Simulation summary

1. rock-salt ScN [Fm-3m], +2% biaxial strain in the (001) plane, other dimensions held: PBE average nearest-neighbor distance 2.259 Å, d_min(N–first shell) 2.259 Å, longest N bond length in the first coordination shell 2.304 Å